First-principles data

Crystal & Space group & Method & Result \\
\hline
Sc2Te & Immm & r2SCAN & N(EF) with SOC 0.56 per eV per atom \\
CoCr2Te4 & C2/m & r2SCAN & number of 3d electrons per cobalt atom in filled states 7.9; barycentre of the filled part of the Co 3d band referenced to the Fermi energy -1.65 eV; number of 3d electrons per chromium atom in filled states 4.9; barycentre of the filled part of the Cr 3d band referenced to the Fermi energy -2.17 eV; number of 5s electrons per tellurium atom in filled states 1.8; barycentre of the filled part of the Te 5s band referenced to the Fermi energy -11.48 eV \\
AcZnGeH & P3m1 & r2SCAN & E_hull 0.0 meV atom⁻¹; crystal binding energy relative to isolated atoms 3.54 eV atom⁻¹; theoretical density 7.97 g/cm^3; ΔEf with SOC -0.737 eV atom⁻¹ \\
Ti2TaIn & P4/mmm & r2SCAN & shortest Ti–Ta bond length 2.81 Å; shortest Ti–In bond length 2.96 Å \\
La6Co2Ru & C2/m & r2SCAN & shortest La–Co bond length 2.59 Å; shortest La–Ru bond length 2.80 Å \\
CdAlSbPo & R3m & r²SCAN+rVV10 & energy separation between the two highest valence bands 0.00 eV \\
Rb3ZrF7 & Cm & r²SCAN shifted to the HSE06 gap & threshold energy for direct absorption of 1 per micrometer 8.53 eV; computed E_onset − Eg 0.40 eV; threshold energy for direct absorption of 10 per micrometer 8.99 eV; direct absorption coefficient at 589 nm 0.00 per μm; ideal solar cell efficiency for a 0.5 μm thick absorber with direct absorption only 0.0 % \\
BaSrSb4 & Pm & r²SCAN+rVV10 & volume-normalized absorption cross section of a small nanosphere in water (400–700 nm) 11 μm²/μm³; volume-normalized absorption cross section of a small nanosphere in water (700–1350 nm) 3.4 μm²/μm³ \\
Na5Mo2F13 & C2/m & r²SCAN+U & magnetic moment per atom 0.00 μ_B/atom \\
Sr2Au3Ga & Pmm2 & r2SCAN & N(EF) with SOC 0.53 per eV per atom \\
green phase BaYb2CuO5 & - & r2SCAN & hole effective mass along a 0.99 m_0; effective mass of holes in the b direction 1.9 m_0; c-axis hole effective mass 20 m_0 \\
C22H26Cl2N6Pd & P-1 & r²SCAN+rVV10 & energy separation between the two highest valence bands 0.10 eV \\
TaMnSi & P-62m & r2SCAN & N(EF) with SOC 0.51 per eV per atom; E_coh with spin-orbit coupling 5.69 eV atom⁻¹ \\
RaPt2S4 & P21/m & r2SCAN & number of 5d electrons per platinum atom in filled states 8.7; occupied Pt 5d band center relative to the valence band maximum -2.71 eV; number of 3p electrons per sulfur atom in filled states 4.6; occupied S 3p band center relative to the valence band maximum -3.53 eV \\
Y8GeBi3Te4 & R-3m & r²SCAN+rVV10 & absolute value of the nuclear quadrupole coupling constant of bismuth 38.6 MHz; highest nuclear quadrupole resonance frequency of bismuth 6.44 MHz \\
NpSn2F8 & C2/m & r²SCAN+rVV10 & average QTAIM charge of Np 2.80 e; average QTAIM charge of Sn 1.68 e; average QTAIM charge of F -0.77 e \\
V2CTe2 & R-3m & r²SCAN+rVV10 & enthalpy of formation -0.42 eV atom⁻¹ \\
LaCo3Si7 & R-3c & r2SCAN & CIELAB lightness L* 76; a* (CIELAB colour) 0.00; CIELAB b* 0.00; C*ab 0.00 \\
LaRhSn2 & Cmcm & r2SCAN & density of states at the Fermi level 0.35 per eV per atom \\
Li5FeSi2O8 & C2 & r²SCAN+U & shortest Si–O bond length 1.60 Å; shortest Li–O bond length 1.85 Å; shortest Fe–O bond length 1.87 Å \\
Gd2HfN3 & P-3m1 & r2SCAN & V/N 13.8 Å^3/atom \\
UBr3F & C2/m & r²SCAN+rVV10 & magnitude of ms(U) with SOC 1.49 Bohr magnetons; total spin mag. moment incl. SO coupling 1.92 μB per formula unit \\
Cs2PuB2O7 & C2/c & r²SCAN+U & number of 5p electrons per cesium atom in filled states 5.9; occupied Cs 5p band center relative to the valence band maximum -6.54 eV; number of 6d electrons per plutonium atom in filled states 1.6; occupied Pu 6d band center relative to the valence band maximum -3.73 eV; number of 5f electrons per plutonium atom in filled states 4.7; occupied Pu 5f band center relative to the valence band maximum -1.77 eV \\
ordered ZrTe0.5Se1.5 & C2/m & r²SCAN+rVV10 shifted to the HSE06 gap & computed E_onset − Eg 0.55 eV; threshold energy for direct absorption of 10 per micrometer 1.28 eV; direct absorption coefficient at 589 nm 53 per μm; ideal solar cell efficiency for a 0.5 μm thick absorber with direct absorption only 6.1 % \\
C17H12Cl2N2O2Pb & P-1 & r²SCAN+rVV10 & average QTAIM charge of N -1.32 e; average QTAIM charge of H 0.09 e; average QTAIM charge of Pb 1.38 e; average QTAIM charge of C 0.21 e; average QTAIM charge of O -1.27 e; average QTAIM charge of Cl -0.49 e \\
Sr2AuZnSn2 & P-6m2 & r2SCAN & (ρλ)_max (worst transport axis) 92.3 ×10⁻¹⁶ Ω m² \\
Th4Si2AsSe & I4/mmm & r²SCAN+rVV10 & N(EF) with SOC 0.58 per eV per atom \\
Rb2PtCl4 & P4/mmm & HSE06 & computed band gap 3.50 eV \\
Ag2SiS3 & P21/c & r2SCAN & elastic stiffness constant C11 59.2 GPa; elastic stiffness constant C12 37.2 GPa; elastic stiffness constant C13 32.0 GPa; elastic stiffness constant C22 66.7 GPa; elastic stiffness constant C23 33.4 GPa; elastic stiffness constant C33 53.0 GPa \\
Ba6Bi3Sb & P21/c & r²SCAN+rVV10 & average QTAIM charge of Ba 1.26 e; average QTAIM charge of Bi -1.88 e; average QTAIM charge of Sb -1.91 e \\
Fe15Ir & Pm-3m & r2SCAN & d(log moment)/d(log volume) 0.52; bulk modulus (K) 191 GPa \\
Sc2Ru5ZnB2 & P4/mbm & r2SCAN & Sc 3d projected DOS at the Fermi level (states/eV per Sc atom) 0.34; Ru 4d projected DOS at the Fermi level (states/eV per Ru atom) 1.29; Zn 3d projected DOS at the Fermi level (states/eV per Zn atom) 0.061; B 2p projected DOS at the Fermi level (states/eV per B atom) 0.24 \\